Computed values

When InAl4Sb5 (I-4) is calculated with DFT (r2SCAN), the transverse speed of sound in a polycrystal is 2.586 km/s and the elastic Debye temperature is 273.8 K. We ran N12 on InPS₃Se (P1, #1) and found that its transverse speed of sound in a polycrystal is 1.824 km/s and its elastic Debye temperature is 203.2 K. When PbTi2O5 (Pmmn) is calculated with DFT (PBEsol), the transverse speed of sound in a polycrystal is 2.474 km/s and the elastic Debye temperature is 340.8 K. We ran EAM (force field) on Ta3W2Mo (Cmmm) and found that its transverse speed of sound in a polycrystal is 2.444 km/s and its elastic Debye temperature is 317.8 K. We ran DFT (PBEsol) on Al₃Hf₂Ir₃Mg₃Zr (Imm2, #44) and found that its transverse speed of sound in a polycrystal is 2.567 km/s and its elastic Debye temperature is 337.8 K. We ran PET-MAD-S 1.6 (machine-learned potential) on NbV₅Ir₂ intermetallic (P-4m2, #115) and found that its transverse speed of sound in a polycrystal is 3.228 km/s and its elastic Debye temperature is 442.0 K. When AsGe₂Ni₄SbY₂ (Amm2, #38) is calculated with PET-OMat-S (machine-learned potential), the transverse speed of sound in a polycrystal is 2.312 km/s and the elastic Debye temperature is 300.3 K. We ran DFT (PBEsol) on AlGa₂NP₂ (I-4m2, #119) and found that its transverse speed of sound in a polycrystal is 3.771 km/s and its elastic Debye temperature is 486.5 K. We ran DFT (r2SCAN) on GaAl₅P₆ (gallium aluminum phosphide) (Pmm2, #25) and found that its transverse speed of sound in a polycrystal is 4.488 km/s and its elastic Debye temperature is 542.8 K. We ran DFT (PBEsol) on Li₂SrPbSb₂ (lithium strontium lead antimonide) (P-3m1, #164) and found that its transverse speed of sound in a polycrystal is 2.155 km/s and its elastic Debye temperature is 240.0 K. When RuBiSe (ruthenium bismuth selenide) (P2₁/c, #14) is calculated with DFT (PBEsol), the transverse speed of sound in a polycrystal is 2.653 km/s and the elastic Debye temperature is 319.3 K. We ran hybrid DFT (HSE06) on FeNiSi₂ (iron nickel silicide) (P4/mmm, #123) and found that its transverse speed of sound in a polycrystal is 2.386 km/s and its elastic Debye temperature is 364.5 K. We ran DFT (PBEsol) on Ca₃Fe₂PbO₉ (calcium iron lead oxide) (P-3m1, #164) and found that its transverse speed of sound in a polycrystal is 3.197 km/s and its elastic Debye temperature is 454.6 K. We ran DFT (PBEsol) on PbSeTeZn (Cc, #9) and found that its transverse speed of sound in a polycrystal is 1.374 km/s and its elastic Debye temperature is 150.3 K. When MgLa2FeS6 (R-3) is calculated with DFT (PBEsol), the transverse speed of sound in a polycrystal is 2.162 km/s and the elastic Debye temperature is 269.1 K. We ran hybrid DFT (HSE06) on Li₂InRhO₄ (lithium indium rhodium oxide) (P2/m, #10) and found that its transverse speed of sound in a polycrystal is 2.849 km/s and its elastic Debye temperature is 440.1 K.